Simulation summary

[r2SCAN] Ag3In2 [R-3m]: cell volume per atom = 19.7 A^3/atom
[LDA] fcc elemental silver, (111) surface, 16.8 Å thick (remark: doubtful: the differences between the cells may be largely numerical noise or rounding): DOS near EF (about ±0.2 eV) = 0.285 states/eV per atom
[rVV10] Si8TaTi2Zr [Pmm2, #25] (remark: doubtful: it includes the strain energy of another functional's geometry): E_f = -0.38 eV/atom
[PBE] As2SSe2, P substituting for S (1-fold site) in a sheet, 25% P (remark: doubtful): WF = 4.91 eV
[PBEsol] Al4O8Si [C2/m, #12]: effective mass of electrons = 0.39 m0
[PBE] Mo2W3 [C2/m, #12], (100) surface, 13.0 Å thick: average distance from each atom to its closest neighbor = 2.647 angstrom, slab thickness between the outermost nuclei = 11.31 angstrom, smallest interatomic separation = 2.560 angstrom
[PBE] TiTaRu4Al2 [P4/mmm]: a-axis length = 4.340 angstrom, lattice parameter c = 6.132 angstrom, ρ = 9.876 g cm⁻³, average distance from each atom to its closest neighbor = 2.653 angstrom, mean Ta–neighbor distance (8 nearest neighbors) = 2.665 angstrom
[PBEsol] CaCo4MgS8 [F-43m, #216]: cell volume per atom = 16.9 A^3/atom
[PBE+U] CuO2Zn [P3m1, #156], (11-20) surface, 9.6 Å thick: DOS near EF (about ±0.2 eV) = 0.593 states/eV per atom
[PBE] Fe3Ni2 [Immm, #71], (001) surface, 13.3 Å thick: WF = 4.41 eV
[PBEsol] scandium tantalate [I4_1md, #109], tungsten-on-tantalum substitution, substituted fraction x = 1/6 (remark: doubtful): maximum atom-resolved spin moment = 0.599 μ_B
[r2SCAN] MnP-type chromium monophosphide (remark: doubtful: it includes the strain energy of another functional's geometry): E_f = -0.41 eV/atom; vs measured: formation enthalpy -106.7 kJ/mol (298 K, relative to red phosphorus)
[PET-MAD-S 1.6 (machine-learned potential)] Hg3Li [P63/mmc], neutral Li-on-Hg antisite, 24-atom cell, Li-rich: defect formation energy = -0.88 eV
[PBEsol] B2CoNi [C2/m, #12], (100) surface, 7.2 Å thick: average distance from each atom to its closest neighbor = 1.937 angstrom, slab thickness between the outermost nuclei = 5.567 angstrom, smallest interatomic separation = 1.808 angstrom
[MACE-MPA-0 (machine-learned potential)] Cd2PSbSr [P3m1, #156]: cell volume per atom = 27.9 A^3/atom
[WC] Ca5La3Sr6 [Pm, #6]: DOS near EF (about ±0.4 eV) = 1.430 states/eV per atom, Sr3Ca4–Sr3La4 mixing energy (R3m endmembers as reference) = 50.01 meV/atom
[HSE06@PBE] α-quartz SiO2 [P3121]: calculated max. energy gap near EF = 7.676 eV, calculated HOMO-LUMO gap = 7.676 eV; vs measured: band gap 9.0 eV (quartz, approximate)
[PET-OMat-S+D3(BJ) (machine-learned potential)] Cd3SSeTe [P3m1, #156], (11-20) surface, 4.3 Å thick: E_surf = 0.35 J/m2
[AM05] beta-molybdenum digermanide, neutral vacancy on the germanium sublattice, 27 atoms/cell: DOS near EF (about ±0.4 eV) = 0.437 states/eV per atom
[PBEsol] AsIn4PSb2 [Pm, #6]: a-axis length = 7.251 angstrom, cell length b = 4.404 angstrom, lattice parameter c = 7.643 angstrom, ρ = 5.502 g cm⁻³, average distance from each atom to its closest neighbor = 2.644 angstrom, mean In–neighbor distance (4 nearest neighbors) = 2.709 angstrom
[PET-OMat-S (machine-learned potential)] Al4As5Ga [R3m, #160], germanium-on-arsenic substitution (site 2 of 5), substituted fraction x = 1/15: energy of substitution = 1.66 eV
[PBEsol] HfPtSi [F-43m, #216], neutral vacancy on the hafnium sublattice, 24 atoms/cell: avg. 1NN radial relaxation around the defect (+ outward, − inward) = -0.067 angstrom, maximum atomic displacement in the host lattice = 0.067 angstrom
[SevenNet-l3i5 (machine-learned potential)] Nb2O8TiV [C222, #21]: G_VRH = 31.29 GPa, VRH Young's modulus = 86.68 GPa, maximum zone-centre vibrational frequency of the computational cell = 758.7 cm^-1, VNbO4–TiNbO4 mixing energy (I-4m2 endmembers as reference) = -30.84 meV/atom, Poisson's ratio (Voigt–Reuss–Hill average) = 0.385, longitudinal sound velocity vl (polycrystalline) = 6.143 km/s
[RPBE+U] chromium(III) oxychloride, two-dimensional structure: maximum atom-resolved spin moment = 3.074 μ_B
[PBEsol] InTi [P-6m2, #187], (11-20) surface, 9.3 Å thick: magnetization M = 0.02 μB/atom
[PBE+D3(BJ)] SSb2SeTe [R3m, #160], zinc-on-antimony substitution (3-fold site), substituted fraction x = 1/14: calculated max. energy gap near EF = 0.624 eV, calculated HOMO-LUMO gap = 0.000 eV
[PBEsol] CGe3Si2 [P3m1, #156], (11-20) surface, 5.6 Å thick: average distance from each atom to its closest neighbor = 2.151 angstrom, slab thickness between the outermost nuclei = 4.743 angstrom, smallest interatomic separation = 1.541 angstrom
[MACE-MPA-0 (machine-learned potential)] Na4MgZnSi2O8 [P1]: cell volume per atom = 13.2 A^3/atom
[PBE] AlGa3In2P6 [P1, #1], neutral vacancy on the gallium sublattice (site 3 of 3), 24 atoms/cell (remark: doubtful): cell spin magnetic moment = 0.210 μ_B, maximum atom-resolved spin moment = 0.049 μ_B
[PBE] MnP-type palladium monogermanide, (010) surface, 7.1 Å thick: DOS near EF (about ±0.4 eV) = 0.436 states/eV per atom
[r2SCAN] AuMg5 [R32, #155], (10-10) surface, 6.2 Å thick (remark: doubtful): DOS near EF (about ±0.2 eV) = 0.369 states/eV per atom
[PBEsol] HfN3TiZr [P3m1, #156], neutral vacancy on the titanium sublattice, 24 atoms/cell: DOS near EF (about ±0.4 eV) = 0.296 states/eV per atom